{"compound": "Fe₅Pd₇(112) surface", "space_group": "P4/mmm, No. 123", "method": "DFT (r2SCAN)", "γ_surf [J/m^2]": 1.83}
{"compound": "Cd3MnTe4", "space_group": "Pmm2", "system": "(001) surface", "method": "DFT (r2SCAN)", "γ_surf [J/m^2]": 0.45}
{"compound": "Sr3Lu4O9", "space_group": "R3", "system": "(01-12) surface", "method": "DFT (r2SCAN)", "γ_surf [J/m^2]": 1.13}
{"compound": "sigma-phase Ta₂Al(110) surface", "method": "DFT (r2SCAN)", "γ_surf [J/m^2]": 2.50}
{"compound": "LaNiCuSn₂(100) surface", "space_group": "P4/nmm, No. 129", "system": "without spin polarization", "method": "DFT (r2SCAN)", "γ_surf [J/m^2]": 1.14}
{"compound": "La3Mn4Sn4", "space_group": "Immm", "system": "(001) surface", "method": "DFT (r2SCAN)", "γ_surf [J/m^2]": 1.13}
{"compound": "Cd3InAlO6", "space_group": "R3m", "system": "(10-14) surface", "method": "DFT (r2SCAN)", "remark": "may be polar", "γ_surf [J/m^2]": 1.03}
{"compound": "YIr₂B₂C(110) surface", "space_group": "I4/mmm, No. 139", "method": "DFT (r2SCAN)", "γ_surf [J/m^2]": 1.88}
{"compound": "La₅Sb₄Te(105) surface", "space_group": "Immm, No. 71", "method": "r2SCAN+rVV10", "γ_surf [J/m^2]": 0.67}
{"compound": "Cd₂TeSe(11-20) surface", "space_group": "R3m, No. 160", "method": "r2SCAN+rVV10", "γ_surf [J/m^2]": 0.38}
{"compound": "SrPtSi", "space_group": "P213", "system": "(520) surface", "method": "r2SCAN+rVV10", "γ_surf [J/m^2]": 1.37}
{"compound": "wurtzite AlN", "space_group": "P63mc", "system": "(10-10) surface", "method": "DFT (r2SCAN)", "γ_surf [J/m^2]": 2.42}
{"compound": "Sc₄S₃(100) surface", "space_group": "I-43d, No. 220", "method": "DFT (r2SCAN)", "γ_surf [J/m^2]": 0.99}
{"compound": "Ti₂TaC₂(10-1) surface", "space_group": "C2/c, No. 15", "method": "DFT (r2SCAN)", "γ_surf [J/m^2]": 2.13}
{"compound": "LiSrCd₄(11-20) surface", "space_group": "P-6m2, No. 187", "method": "DFT (r2SCAN)", "γ_surf [J/m^2]": 0.73}
{"compound": "CaZn₇O₈(11-20) surface", "space_group": "P3m1, No. 156", "method": "DFT (r2SCAN)", "γ_surf [J/m^2]": 0.93}
{"compound": "BiInO₂(100) surface", "space_group": "P2₁/m, No. 11", "method": "r2SCAN+rVV10", "γ_surf [J/m^2]": 0.78}
{"compound": "Ga₂Se₂S(010) surface", "space_group": "Imm2, No. 44", "method": "r2SCAN+rVV10", "γ_surf [J/m^2]": 0.63}
{"compound": "chalcopyrite MgSnSb₂(102) surface", "method": "r2SCAN+rVV10", "γ_surf [J/m^2]": 0.62}
{"compound": "TmIrSn", "space_group": "P-62m", "system": "(20-21) surface", "method": "DFT (r2SCAN)", "γ_surf [J/m^2]": 1.39}
{"compound": "NaSn₃Te₄(010) surface", "space_group": "Cmmm, No. 65", "method": "r2SCAN+rVV10", "γ_surf [J/m^2]": 0.32}
{"compound": "ScTi2Al5", "space_group": "P4/mmm", "system": "(112) surface", "method": "DFT-PBEsol", "γ_surf [J/m^2]": 1.60}
{"compound": "Sr₉Sn₃O₂(11-20) surface", "space_group": "P-3m1, No. 164", "method": "DFT (r2SCAN)", "γ_surf [J/m^2]": 0.57}
{"compound": "antifluorite Li₂Te(110) surface", "method": "r2SCAN+rVV10", "γ_surf [J/m^2]": 0.44}